Computed values

## molybdenum disilicide in I4/mmm, substitutional W on the Mo site (W_Mo)
RPBE + defect scattering theory results
remark: not checked against measurements; only the initial slope, as a whole at.% may add far less; spin-orbit coupling would change it
average residual resistivity per at.% over crystal directions, dilute limit: 0.635 μΩ cm per at.%

## cobalt monosilicide in P2₁3, substitutional Hf on the Si site (Hf_Si)
PBEsol + defect scattering theory results
remark: not checked against measurements; only the initial slope, as a whole at.% may add far less
residual resistivity increase per at.% of defects, dilute limit: 122 μΩ cm per at.%

## W in Im-3m, Ar on W's site
PBEsol + defect scattering theory results
remark: spin-orbit coupling would change it
residual resistivity increase per at.% of defects, dilute limit: 9.86 μΩ cm per at.%

## cobalt disilicide in Fm3̄m, substitutional Cl on the Co site (Cl_Co)
r2SCAN + defect scattering theory results
remark: not checked against measurements
residual resistivity increase per at.% of defects, dilute limit: 15.6 μΩ cm per at.%

## TiSi2 in Fddd, Pt on Ti's site, with a the shortest axis and c the longest
RPBE + defect scattering theory results
remark: not checked against measurements
average residual resistivity per at.% over crystal directions, dilute limit: 36.5 μΩ cm per at.%

## NiAl in Pm-3m, Zr on Ni's site
RPBE + defect scattering theory results
remark: not checked against measurements
residual resistivity increase per at.% of defects, dilute limit: 19.3 μΩ cm per at.%